- Be-substituted rocksalt MgO (5 Be_Mg per 16-f.u. cell), lowest-energy configuration found, zero stress, space group P1, pseudocubic axes with a ≤ b ≤ c: PBEsol on r2SCAN+rVV10 geometries (remark: not checked against measurements; the rock-salt cell is probably only metastable) mean Born effective charge Z*aa of O -1.94 e, bb component of the Born effective charge tensor averaged over O sites -1.94 e, mean Born effective charge Z*cc of O -1.93 e
- amorphous In-Ga-Zn-O (In:Ga:Zn = 5:1:3), O atom (bonded to 2 In and 2 Zn at 2.05 to 2.19 Å), defect-free quenched configuration #1: LAK on r2SCAN geometries (remark: such values missed their lab check; a learned potential made the glass; the sign means little, as η is near 1) C_Q(¹⁷O) 2.30 MHz
- reduced-density amorphous InGaZnO4 (ρ = 4.75 g cm⁻³), O atom (bonded to 2 In and 1 Zn at 1.94 to 2.07 Å), defect-free quenched configuration #5: LAK on r2SCAN geometries (remark: such values missed their lab check; a learned potential made the glass; the sign means little, as η is near 1) C_Q(¹⁷O) -5.17 MHz
- a-Al2O3 with a surface OH coverage of 7.2 per nm², H2 adsorbed on a full inhibitor layer of ethanethiol (bound by EtSH + OH* → C2H5S* + H2O; 4.5 per nm²), 1.11 nm² supercell: transition-state theory on ωB97M-V//r2SCAN+rVV10 (remark: r2SCAN+rVV10 missed its lab check on layers' densities and losses; one patch of a glass that a learned potential made; the slab has a lower form) 150 °C rate constant for desorption as the intact molecule, as log10(k/s⁻¹) 12.9, 250 °C rate constant for desorption as the intact molecule, as log10(k/s⁻¹) 12.9, 350 °C rate constant for desorption as the intact molecule, as log10(k/s⁻¹) 12.8, 450 °C rate constant for desorption as the intact molecule, as log10(k/s⁻¹) 12.8
- bare Ru(0001) slab, C atom (in C14H16Ru; bonded to H, 2 C and Ru; one of 5 alike) of reacted Ru(EtCp)2 (split into C14H16Ru (on Ru) and 2 × H (on Ru)), coverage = 0.99/nm2: r2SCAN+rVV10 (remark: other products may be lower) bond length d(C-H) 1.09 angstrom, shortest C-C bond distance 1.42 angstrom, max. C-C bond distance 1.46 angstrom, bond length d(C-Ru) 2.21 angstrom, z − z(top heavy atom of the adsorbate-free surface) 2.6 angstrom
- amorphous In-Ga-Zn-O (In:Ga:Zn = 3:1:1), 18 non-hydroxyl O atoms (those within 4 Å of the defect) at an O vacancy holding two H (charge +2; as one H on metal and a hydroxyl; the missing O was bonded to 3 In; nearest metals In at 1.8 Å, In at 2.5 Å, In at 2.7 Å, Zn at 3.3 Å and In at 3.5 Å): r²SCAN (remark: not checked against measurements; a learned potential made the glass; without the cell's charged background, about 0.2 eV higher per unit of positive charge) mean O 1s ΔBE (initial state, same atoms, defective minus defect-free) -0.04 eV
- gas-phase protolysis Co(acac)2 + HCOOH → Co(HCOO)(acac) + Hacac, Hacac: acetylacetone (enol), acac: acetylacetonate: r2SCAN-D4//ωB97X-D3(BJ) (remark: the same calculation in ωB97M-V missed its lab check on transition metals' reaction enthalpies) enthalpy change of the reaction at 298 K 39.0 kJ mol⁻¹
- As_Si substitutional defect at the coincidence-site interface of B20-type CoSi(001) and Ti-terminated TiN(111), interfacial solute density of one atom per 1.15 nm², 6:15 surface cells in coincidence at 0°, TiN side strained by 1.5% and -2.4%: GGA-PBEsol (remark: the same calculation in r2SCAN missed its lab check; an idealized interface, with no sites tried inside the TiN; the interface was relaxed in a higher electronic state; the conductor would break within itself first) change in ideal work of separation per segregant atom, Rice-Wang thermodynamic model, segregant on the TiN fracture surface (negative if embrittling) 0.09 eV
- amorphous Si3N4 surface with 4.3 NH2 and 4.3 NH groups per nm², O atom (in CO; bonded to C) of reacted CO (inserted into a surface Si-N bond), coverage = 0.86/nm2: PBEsol ΔSCF on r2SCAN+rVV10 geometries (remark: its lab check passed, but had no case like this; one small patch, and a learned potential made the glass; the surface is metastable, as it has a lower form; other products may be lower) binding energy Eb of the oxygen 1s level with respect to the vacuum level of the surface without adsorbates (calibrated to one measured line) 534.90 eV
- second transition state in the aqueous cleavage of the Si-Si bond of Si(SiH3)(SnH3)(OH)-SiH3 (a cluster model of SiGeSn) by HF, 3 further explicit waters, etchant at 1 mol/L, associative path; at this point: Si-Si breaks and 2 H transfers: B3LYP-D4/C-PCM (remark: a structure keeps a stray imaginary mode) Si-Si bond distance (bond to the leaving group) 3.609 angstrom, imaginary frequency magnitude 57 cm⁻¹
- the gas-phase dissociative ionization e⁻ + Hf(MeCp)2 → Hf(MeCp) + MeCp⁺ + 2 e⁻: B2GP-PLYP-D3(BJ)//ωB97X-D3(BJ) (remark: not checked against measurements; a ground state's spin is unsure; spin-contaminated) thermochemical threshold Eth(0 K) 12.61 eV
- alpha-quartz SiO2 (space group P3221), P on O's site: DD-RSH-CAM (remark: this method missed its lab check on levels) photoluminescence linewidth at 300 K for recombination of a valence-band hole with the defect in charge state -1 0.76 eV